Calculated properties

| compound | symmetry | case | functional | remark | result |
|---|---|---|---|---|---|
| monoclinic hafnium(IV) oxide | - | Co substitutional on Hf, spin state with total moment 5 μB for defect charge 0 and 4 μB for defect charge -1 | r2SCAN | the same atoms are lower as another defect; the spin is unsure; such energies were too low in their lab check | E_em^vert (e⁻ capture, initial q = 0) 3.36 eV |
| β-trisilicon tetranitride | P6₃/m, No. 176 | Ti interstitial, spin state with total moment 3 μB for defect charge +1 and 2 μB for defect charge 0 | HISS | one charge is never the lowest (negative U); such values missed their lab check | E_em^vert (e⁻ capture, initial q = +1) 0.13 eV; vertical absorption energy for exciting an electron from the defect at charge 0 to the conduction band 1.51 eV; E_em^vert (h⁺ capture, initial q = 0) 5.12 eV; vertical optical ionization energy, hole to the valence band, initial charge state +1 6.49 eV |
| α-quartz SiO2 | P3221 | Zn on Si's site, net spin 1 μB at charge -1 and 0 μB at charge -2 | r2SCAN | such energies were too low in their lab check | E_em^vert (e⁻ capture, initial q = -1) 2.96 eV; vertical absorption energy for exciting an electron from the defect at charge -2 to the conduction band 4.57 eV; E_em^vert (h⁺ capture, initial q = -2) 2.03 eV; vertical optical ionization energy, hole to the valence band, initial charge state -1 3.65 eV |
| diamond cubic Si | Fd-3m | interstitial W, net spin 1 μB at charge +1 and 0 μB at charge 0 | HISS | such values missed their lab check | E_em^vert (e⁻ capture, initial q = +1) 0.74 eV; vertical absorption energy for exciting an electron from the defect at charge 0 to the conduction band 0.94 eV; E_em^vert (h⁺ capture, initial q = 0) 0.48 eV; vertical optical ionization energy, hole to the valence band, initial charge state +1 0.68 eV |